Calculated properties

r²SCAN predicts that cubic CsF3Ti (space group Pm-3m, cubic) has a magnetic moment of 0.40 μB/atom.
PBE gives tetragonal AlMn2V (space group P42/mmc, tetragonal) (remark: doubtful) a magnetic moment of 0.47 μB/atom. Measurements on AlMn2V (L2_1, Fm-3m) find a saturation moment per atom of 0.455 μB.
TPSS gives rhombohedral Bi2MnTe4 (space group R-3m, rhombohedral) a magnetic moment of 0.71 μB/atom.
PBEsol gives monoclinic AlO6RuSb2 (space group C2/m, monoclinic) (under an applied pressure of 6 GPa) a magnetic moment of 0.06 μB/atom.
PBEsol predicts that hexagonal Co2Ge2PdRu (space group P-6m2, hexagonal) has a magnetic moment of 0.34 μB/atom.
LDA gives CoRu3Si4 (space group Pm) (at 6 GPa) a magnetic moment of 0.02 μB/atom.
PBEsol predicts that orthorhombic Fe3Mn5Pt8 (space group Amm2, orthorhombic) (remark: not the ground state) has a magnetic moment of 1.89 μB/atom.
r²SCAN predicts that trigonal CrLaO6Te (space group P-31c, trigonal) has a magnetic moment of 0.33 μB/atom.
PBEsol predicts that cubic AlFe3Ge (space group Pm-3m, cubic) has a magnetic moment of 1.17 μB/atom.
PBE predicts that tetragonal Co4F3Li3O4 (space group I4/mmm, tetragonal) (under biaxial strain of +1% in the (001) plane) has a magnetic moment of 0.85 μB/atom.
LAK predicts that rhombohedral Mn2O6SnTi (space group R3, rhombohedral) has a magnetic moment of 0.00 μB/atom.
revTPSS predicts that orthorhombic CoNiPt2 (space group Pmmm, orthorhombic) has a magnetic moment of 0.86 μB/atom.
SCAN predicts that orthorhombic N2OTaTi (space group Fmmm, orthorhombic) has a magnetic moment of 0.20 μB/atom.
LDA gives tetragonal Al2Co2CuNi (space group P-4m2, tetragonal) a magnetic moment of 0.48 μB/atom.
PBEsol predicts that hexagonal CoZn (space group P-6m2, hexagonal) (under biaxial strain of +1.5% in the (0001) plane) has a magnetic moment of 0.62 μB/atom.
AM05 predicts that trigonal CoCrTa (space group P3m1, trigonal) has a magnetic moment of 0.97 μB/atom.
WC predicts that rhombohedral H3Ru (space group R-3c, rhombohedral) (under an applied pressure of 12 GPa) has a magnetic moment of 0.00 μB/atom.
PBE gives a 2D slab of F2NiO8 a magnetic moment of 0.18 μB/atom.
PBE gives tetragonal AsMn2Na2P (space group P4mm, tetragonal) (moments aligned ferromagnetically) a magnetic moment of 0.49 μB/atom.
PBEsol predicts that monoclinic CrHf2N4Ti (space group P2/m, monoclinic) has a magnetic moment of 0.13 μB/atom.
PBE gives monoclinic FeMnNi (space group Cm, monoclinic) (+1.5% strain along the [010] axis, no transverse cell relaxation) a magnetic moment of 0.00 μB/atom.
LDA gives Mn3Co2NiPb6 (space group Cmmm) a magnetic moment of 0.52 μB/atom.
PBEsol predicts that monoclinic Co3IrRh2 (space group Cm, monoclinic) (+2.25% shear deformation between [010] and [001]) has a magnetic moment of 0.92 μB/atom.
PBE gives FeCoNi6 (space group P4/mmm) a magnetic moment of 1.06 μB/atom.